First-principles data

Compound & Theory & Remark & Energy of the segregated solute minus that at its most stable site in bulk Au [eV] \\
\hline
Ga diffusion along the Σ9 (221)[1-10] symmetric tilt grain boundary in fcc Au & RPBE & the same calculation in r2SCAN missed its lab check & -0.23 \\